DFT results

r²SCAN+rVV10 run on a-In17Se30S53 (at.%) (remark: a learned potential made the glass) finished: mass per unit volume = 3.707 g/cm3, Young's modulus = 22.2 GPa, mean coordination number ⟨r⟩ = 2.76, average nearest-neighbor bond length = 2.436 Å, energy of formation from the elements = -0.165 eV per atom